Calculated properties

When the reaction Zr* + 4 F* + 2 SiI4(g) → Zr vacancy + ZrF2I2(g) + 2 SiFI3(g) at a top Zr atom (originally bonded to 6 F) on β-ZrF4(100) (1.54 nm² cell) is calculated with r²SCAN+rVV10 (remark: this method missed its lab check on which materials etch), the ΔE_rxn per atom removed (overall reaction) is 2.91 eV.
We ran RPBE//r²SCAN+rVV10 on the etch reaction ZnO(s) + 2 HCl(g) + en(g) → ZnCl2(en)(g) + H2O(g) (en = ethylenediamine) of ZnO (bulk) (P63mc) (remark: only r2SCAN+rVV10 has a lab check's verdict) and found that its ΔE_rxn per atom removed (overall reaction) is -1.95 eV.
When the reaction Al* + 3 F* + 2 CO(g) → Al vacancy + AlF3(CO)2(g) at a top Al atom (originally bonded to 5 F) on alpha-AlF3 (01-12), 5-fold coordinated site (1.92 nm² cell) is calculated with HSE06-D3(BJ)//r²SCAN+rVV10 (remark: not checked against measurements), the ΔE_rxn per atom removed (overall reaction) is 4.16 eV.
When the reaction Al* + 3 F* + 2 SiCl4(g) → Al vacancy + AlFCl2(g) + 2 SiFCl3(g) at a top Al atom (originally bonded to 4 F and 2 O) on amorphous AlOF (in a rebuilt form of the surface, 1.39 nm² cell) is calculated with RPBE//r²SCAN+rVV10 (remark: r2SCAN+rVV10 missed its lab check on which materials etch; one site of one small amorphous model), the ΔE_rxn per atom removed (overall reaction) is 2.52 eV.
When the etch reaction ZnF2(s) + C2H6(g) → ZnF(C2H5)(g) + HF(g) of ZnF2 (bulk) (P42/mnm) is calculated with RPBE//r²SCAN+rVV10 (remark: only r2SCAN+rVV10 has a lab check's verdict), the ΔE_rxn per atom removed (overall reaction) is 1.95 eV.
We ran HSE06-D3(BJ)//r²SCAN+rVV10 on the reaction Mn* + 2 Cl* + TMEDA(g) → Mn vacancy + MnCl2(TMEDA)(g) (TMEDA = tetramethylethylenediamine) at a top Mn atom (originally bonded to 5 Cl) on MnCl2(10-14) (1.58 nm² cell) (remark: not checked against measurements) and found that its ΔE_rxn per atom removed (overall reaction) is 0.99 eV.
When the reaction Zr* + 4 F* + CH3OH(g) → Zr vacancy + ZrF3(OCH3)(g) + HF(g) at a top Zr atom (originally bonded to 6 F) on β-ZrF4(100) surface (1.54 nm² cell) is calculated with HSE06-D3(BJ)//r²SCAN+rVV10 (remark: r2SCAN+rVV10 missed its lab check on which materials etch), the ΔE_rxn per atom removed (overall reaction) is 3.42 eV.
When the etch reaction 1/2 Al2O3(s) + 3 HCl(g) + NH3(g) → AlCl3(NH3)(g) + 1.5 H2O(g) of Al2O3 (bulk) (R-3c) is calculated with HSE06-D3(BJ)//r²SCAN+rVV10 (remark: only r2SCAN+rVV10 has a lab check's verdict), the ΔE_rxn per atom removed (overall reaction) is -0.14 eV.
We ran ωB97M-V//r²SCAN+rVV10 on the reaction Sn* + 4 F* + 3 HCl(g) → Sn vacancy + SnFCl3(g) + 3 HF(g) at a top Sn atom (originally bonded to 6 F) on SnF4(001) (1.65 nm² cell) (remark: r2SCAN+rVV10 missed its lab check on which materials etch) and found that its ΔE_rxn per atom removed (overall reaction) is 3.08 eV.
When the reaction Zr* + 4 HCOOH(g) → Zr vacancy holding 4 H + Zr(HCOO)4(g) at a top Zr atom (originally bonded to 6 O) on bare monoclinic ZrO2(-111) (1.33 nm² cell) is calculated with RPBE//r²SCAN+rVV10 (remark: r2SCAN+rVV10 missed its lab check on which materials etch), the ΔE_rxn per atom removed (overall reaction) is -0.93 eV.
When the reaction Hf* + 4 F* + 2 SiI4(g) → Hf vacancy + HfF2I2(g) + 2 SiFI3(g) at a top Hf atom (originally bonded to 5 F and 1 O) on amorphous HfO2 with 6.7 F per nm² (1.19 nm² cell) is calculated with r²SCAN+rVV10 (remark: this method missed its lab check on which materials etch; one patch of a glass that a learned potential made; the surface is metastable, as it has a lower form), the ΔE_rxn per atom removed (overall reaction) is 3.81 eV.
When the reaction Cu* + 2 Cl* + 2 PMe3(g) → Cu vacancy + CuCl2(PMe3)2(g) at a top Cu atom (originally bonded to 4 Cl) on CuCl2 surface with (001) orientation (1.67 nm² cell) is calculated with r²SCAN+rVV10 (remark: not checked against measurements; a lower magnetic state may exist), the ΔE_rxn per atom removed (overall reaction) is 0.48 eV.
When the etch reaction 1/2 Ga2O3(s) + 3 Hacac(g) → Ga(acac)3(g) + 1.5 H2O(g) of bulk Ga2O3 (C2/m) is calculated with r²SCAN+rVV10, the ΔE_rxn per atom removed (overall reaction) is -0.07 eV.
We ran HSE06-D3(BJ)//r²SCAN+rVV10 on the reaction La* + 3 F* + CH4(g) → La vacancy + LaF2(CH3)(g) + HF(g) at a top La atom (originally bonded to 9 F) on LaF3 surface with (0001) orientation (1.33 nm² cell) (remark: r2SCAN+rVV10 missed its lab check on which materials etch) and found that its ΔE_rxn per atom removed (overall reaction) is 8.62 eV.
When the reaction La* + 3 HCOOH(g) → La vacancy holding 3 H + La(HCOO)3(g) at a top La atom (originally bonded to 6 O) on bare hexagonal La2O3(0001) (1.20 nm² cell) is calculated with RPBE//r²SCAN+rVV10 (remark: r2SCAN+rVV10 missed its lab check on which materials etch), the ΔE_rxn per atom removed (overall reaction) is -1.73 eV.
We ran HSE06-D3(BJ)//r²SCAN+rVV10 on the etch reaction 1/2 Cu2O(s) + CH3COOH(g) → Cu(CH3COO)(g) + 0.5 H2O(g) of bulk Cu2O (Pn-3m) (remark: only r2SCAN+rVV10 has a lab check's verdict) and found that its ΔE_rxn per atom removed (overall reaction) is 2.38 eV.